DFT (PBEsol) predicts that perovskite (SrTiO3)_8 containing 5 substitutional Ba at Sr positions (one quasi-random cell, stress-free) (remark: not checked against measurements) has an energy of formation from the perovskites, 0.375 SrTiO3 + 0.625 BaTiO3 of 13.4 meV per formula unit.